Formula; Space group; System; Functional; Result
ordered Na0.5Li0.5TaO3; #146; uniaxially strained by -3% along [11-20]; DFT-PBE; "unit-cell parameter c 14.01 Å; crystal density 7.053 g cm⁻³; mean NN distance 1.980 Å; shortest center-to-vertex distance in the O coordination polyhedron 1.913 Å; longest center-to-vertex distance in the O coordination polyhedron 2.288 Å; mean transverse normal strain 0.660 %"
Sr2TiRuO6; #87; biaxially strained by -1.6% in the (001) plane; LAK; net spin moment 0.20 μ_B/atom